PBEsol on rescaled r2SCAN geometries gives vacancy-trapped fluorine in zirconium [P6_3/mmc, no. 194] (remark: not checked against measurements) a log10 of the vacancies per host atom needed to trap half of the F (100 °C) of -8.4, a log10 of the vacancies per host atom needed to trap half of the F (400 °C) of -5.0 and a log10 of the vacancies per host atom needed to trap half of the F (800 °C) of -3.4.
RPBE on rescaled r2SCAN geometries gives F bound to the Pt vacancy in platinum dialuminide [Fm-3m, no. 225] (remark: not checked against measurements; the lowest interstitial has a host atom off its site, which may take a high barrier to reach; in the undisturbed crystal it would dissolve less, bind to vacancies more strongly and perhaps move faster) a log10 of the vacancies per host atom needed to trap half of the F (100 °C) of -23.2, a log10 of the vacancies per host atom needed to trap half of the F (400 °C) of -13.0 and a log10 of the vacancies per host atom needed to trap half of the F (800 °C) of -8.2.
RPBE on rescaled r2SCAN geometries gives F bound to the Ti vacancy in RuTi [Pm-3m, no. 221] (remark: not checked against measurements) a log10 of the vacancies per host atom needed to trap half of the F (100 °C) of -30.2, a log10 of the vacancies per host atom needed to trap half of the F (400 °C) of -17.1 and a log10 of the vacancies per host atom needed to trap half of the F (800 °C) of -11.0.
RPBE on rescaled r2SCAN geometries predicts that F bound to the Si vacancy in cobalt disilicide [Fm-3m, no. 225] (remark: not checked against measurements) has a log10 of the vacancies per host atom needed to trap half of the F (100 °C) of -14.5, a log10 of the vacancies per host atom needed to trap half of the F (400 °C) of -7.8 and a log10 of the vacancies per host atom needed to trap half of the F (800 °C) of -4.7.
r2SCAN predicts that F trapped at a vacancy of C in TiC [Fm-3m] (remark: not checked against measurements) has a log10 of the vacancies per host atom needed to trap half of the F (100 °C) of -50.0, a log10 of the vacancies per host atom needed to trap half of the F (400 °C) of -27.5 and a log10 of the vacancies per host atom needed to trap half of the F (800 °C) of -17.0.